At the r²SCAN-D4//ωB97X-D3(BJ) level, gaseous RhCl2(OH)⁺ (doublet, cation of: dichloro(hydroxo)rhodium) shows an electronic spin-state splitting E_quartet − E_doublet of 0.00 eV.